Calculated properties

anti-bixbyite Zn3N2, substitutional Ga impurity at the Zn site, site fraction 1/24 by DFT-r2SCAN -> lattice parameter a 9.741 Å, ⟨d_NN⟩ (dopant site, 4-fold coordination) 1.994 Å, volume change per atom 0.767 %
RhIr2Cr (space group I-4m2), neutral Cr-on-Rh antisite, 32-atom supercell by DFT-r2SCAN (remark: doubtful) -> M_tot per cell 16.11 μB
YInN2 (space group Pmmm) by DFT (LDA) -> average electron effective mass 0.15 m_e
Ca2O2Cl3 (space group C2/m), (010) surface, film 10.0 angstroms in thickness by DFT-HSE06 (remark: doubtful: it includes the strain energy of another functional's geometry) -> surface energy γ 0.37 J m⁻²
Cu4Ti3 (space group I4/mmm), substitutional Cd impurity at the Ti site (10-fold site), site fraction 1/15 by DFT-r2SCAN -> average DOS within approximately ±0.4 eV of the Fermi level 0.496 states/eV per atom, DOS spin polarization near E_F 1.17 %, M_tot per cell 0.931 μB, largest on-site spin moment 0.199 μB
ordered LiSrAs0.5P0.5 (space group Pmc2_1) by DFT-r2SCAN -> E_form -1.17 eV per atom
In2PdPtTi2 (space group P-6m2), substitutional Zn impurity at the In site (next to 3 Pd, 2 Pt and 6 Ti), site fraction 1/12 by SevenNet-0 (machine-learned potential) -> energy of substitution -0.21 eV
La2Pd6Zn (space group P-3m1) by DFT-HSE06 (remark: doubtful: it includes the strain energy of another functional's geometry) -> E_form -0.95 eV per atom
Rh5Mo3 (space group Amm2), substitutional W impurity at the Mo site (site 3 of 3), site fraction 1/12 by optB88-vdW -> average DOS within approximately ±0.4 eV of the Fermi level 0.781 states/eV per atom
VNi2Si3 (space group R3m), neutral Si-on-Ni antisite (next to 5 Si and 3 V), 24-atom cell by r²SCAN+rVV10 -> average DOS within approximately ±0.4 eV of the Fermi level 0.512 states/eV per atom
MnS2 (space group P6_3mc), sheet, layer number N = 1 by rev-vdW-DF2 -> cleavage energy E_cl 0.35 J m⁻²
CaLaSi2 (space group Cmcm) by MACE-MPA-0 (machine-learned potential) -> lowest optical phonon frequency at Γ (imaginary shown as negative) 94.34 cm⁻¹
CdPt2Ca2, (010) film, thickness of about 9 Å, with substitution of the outermost Pt by Ni by DFT-PBEsol -> average DOS within approximately ±0.2 eV of the Fermi level 0.474 states/eV per atom
Ca3HfPd4 (space group P4/mmm), Zr substituting for Hf, 1 in 4 by DFT-r2SCAN -> lattice parameter a 3.413 Å, lattice parameter c 14.32 Å, ⟨d_NN⟩ (dopant site, 8-fold coordination) 2.828 Å, volume change per atom 0.281 %
SrLaAuIn (space group F-43m), neutral Sr vacancy, 32-atom cell by DFT-PBEsol -> average DOS within approximately ±0.4 eV of the Fermi level 0.708 states/eV per atom
cubic BaSi2 by DFT-HSE06 -> calculated electronic band gap 0.37 eV; vs experiment: BaSi2 (Pnma): band gap 1.3 eV